First-principles data

CaCu4In (space group F-43m) by r2SCAN + Boltzmann transport (remark: this method missed its lab check) => electron mean free path at 295 K, as ρλ over the phonon-limited resistivity 8.23 nm, current-weighted electron mean free path at 295 K 9.36 nm
Li2MgIn (space group Fm-3m) by RPBE + Boltzmann transport (remark: the same calculation in r2SCAN missed its lab check) => electron mean free path at 295 K, as ρλ over the phonon-limited resistivity 11.4 nm, current-weighted electron mean free path at 295 K 12.0 nm